Computed values

Calculations on brittle cleavage parallel to the (10-10) crystallographic plane of MoC (P-6m2) (structure type WC, stepped cleavage surfaces, lateral cell size 5.64 × 5.82 Å) with RPBE on rescaled r²SCAN geometries (remark: not checked against measurements) yield a Griffith work of fracture after relaxation (both fracture surfaces together, lowest-energy structure identified by r2SCAN) of 5.14 J/m2. With PBEsol on rescaled r²SCAN geometries, we obtain for cleavage on the (111) plane of InAs (F-43m) (with a stepped cut in a cell of 8.64 × 8.64 Å at 60°) (remark: not checked against measurements; may depend on the slab's thickness) a Griffith work of fracture after relaxation (both fracture surfaces together, lowest-energy structure identified by r2SCAN) of 1.286 J/m2. With PBEsol on rescaled r²SCAN geometries, we obtain for cleavage on the (101) plane of SiO2 (P41212) (α-cristobalite structure, cut between atomic planes 0.43 Å apart, with O outermost on both sides) (remark: not checked against measurements; may depend on the slab's thickness; the slab may have begun to change phase, so it may depend on the thickness; the clean faces are a reconstruction, which may need heat to form) a relaxed work of separation W_sep in the 1×1 surface cell (both surfaces combined) of 1.558 J/m2. With PBEsol on rescaled r²SCAN geometries, we obtain for cleavage on the (11-20) plane of Pd2Al3 (P-3m1) (D513 structure, cut between atomic planes 2.11 Å apart, with Pd and Al outermost on both sides) (remark: not checked against measurements) a relaxed work of separation W_sep in the 1×1 surface cell (both surfaces combined) of 3.10 J/m2, an ideal work of separation W_sep to create two unrelaxed surfaces of 3.18 J/m2 and an ideal cleavage strength (rigid separation, estimated at the opening where the r2SCAN stress peaks) of 20.6 GPa. With DFT-r2SCAN, we obtain for brittle cleavage parallel to the (111) crystallographic plane of CdS (F-43m) (cleavage between adjacent Cd and S planes spaced 2.54 Å apart) (remark: not checked against measurements; may depend on the slab's thickness) a relaxed work of separation W_sep in the 1×1 surface cell (both surfaces combined) of 2.31 J/m2, an ideal work of separation W_sep to create two unrelaxed surfaces of 2.42 J/m2 and a rigid separation energy per cut bond of 2.26 eV. With PBEsol on rescaled r²SCAN geometries, we obtain for (111) cleavage with H occupying interstitial sites on the fracture plane in Rh (Fm-3m) (H coverage 8.0 atoms nm⁻² or 1 per 2 primitive 1×1 cells, no net cell charge, cleavage through a 2.19 Å interlayer gap) (remark: not checked against measurements) a Griffith work of fracture after relaxation (both fracture surfaces together) of 3.92 J/m2. With r²SCAN+rVV10 on r²SCAN geometries, we obtain for brittle cleavage parallel to the (0001) crystallographic plane of HfB2 (P6/mmm) (isostructural with AlB2, split between atomic planes initially 1.74 Å apart, exposing B on one face and Hf on the opposite face) (remark: not checked against measurements; r2SCAN probably overstates the clean faces' magnetism) a relaxed work of separation W_sep in the 1×1 surface cell (both surfaces combined) of 8.85 J/m2, an ideal work of separation W_sep to create two unrelaxed surfaces of 9.06 J/m2 and an ideal cleavage strength (rigid separation, estimated at the opening where the r2SCAN stress peaks) of 53.4 GPa. With r²SCAN+rVV10 on r²SCAN geometries, we obtain for brittle cleavage parallel to the (211) crystallographic plane of CoAl (Pm-3m) (stepped cut, 4.88 × 7.98 Å cell) (remark: not checked against measurements) a Griffith work of fracture after relaxation (both fracture surfaces together, lowest-energy structure identified by r2SCAN) of 6.26 J/m2. Calculations on cleavage on the (11-20) plane of MoP (P-6m2) (WC-type structure, cut between atomic planes 1.62 Å apart, with Mo and P outermost on both sides, reconstructed in a cell of 3.18 × 11.21 Å) with RPBE on rescaled r²SCAN geometries (remark: not checked against measurements; may be of another magnetic state; may depend on the slab's thickness) yield a Griffith work of fracture after relaxation (both fracture surfaces together, lowest-energy structure identified by r2SCAN) of 4.08 J/m2. With r²SCAN+rVV10 on r²SCAN geometries, we obtain for cleavage on the (100) plane of BaF2 (Fm-3m) (fluorite-type structure, a cut that shares one atomic plane's atoms between the two sides, with F outermost on both sides) (remark: not checked against measurements) a relaxed work of separation W_sep in the 1×1 surface cell (both surfaces combined) of 1.671 J/m2. Calculations on brittle cleavage parallel to the (011) crystallographic plane of PtSi (Pnma) (MnP structure, setting with c > a > b, interlayer spacing 1.03 Å at the cut, Si termination on both surfaces) with RPBE on rescaled r²SCAN geometries (remark: not checked against measurements; in r2SCAN the structure is unstable, or nearly so, even before it's strained) yield a relaxed work of separation W_sep in the 1×1 surface cell (both surfaces combined) of 1.876 J/m2, an ideal work of separation W_sep to create two unrelaxed surfaces of 2.25 J/m2 and an ideal cleavage strength (rigid separation, estimated at the opening where the r2SCAN stress peaks) of 20.0 GPa.